First-principles data

Crystal, Symmetry, Method, Remark, Result
cubic ZrPtRuZn, F-43m, hybrid DFT (HSE06), -, elastic Debye temperature 363.7 K
triclinic HfZrTaNb5S12, P1, PET-MAD-S 1.6 (machine-learned potential), -, shear modulus (Hill average) 44.33 GPa; Young's modulus (Hill average) 108.6 GPa; highest zone-centre vibration of the computed cell 423.9 cm⁻¹; Poisson's ratio (Hill average) 0.225; longitudinal speed of sound in a polycrystal 4.954 km/s; transverse speed of sound in a polycrystal 2.951 km/s
cubic ZrRu2Si, Fm-3m, DFT (r2SCAN), -, density 9.042 g/cm³; mean distance to the nearest neighbour 2.676 Å; lattice constant a 6.181 Å; mean distance from the Zr site to its 8 nearest neighbours 2.676 Å
Fe4Pt5, I4/mmm, EAM (force field), without LO-TO splitting, top optical phonon 279 cm⁻¹